Simulation summary

compound  symmetry  system  functional  result
Ga7AlN8  Cm  -  DFT (PBEsol)  calculated smallest direct gap 2.137 eV
CoGePd3Si3  Pm, no. 6  at a pressure of 8 GPa  optB86b-vdW  cell volume per atom 14 A^3/atom